Simulation summary

- Sc₄PtIn₃ (space group P4/mmm): DFT-PBEsol (remark: without LO-TO splitting) highest-frequency Γ mode without LO–TO splitting 228 cm⁻¹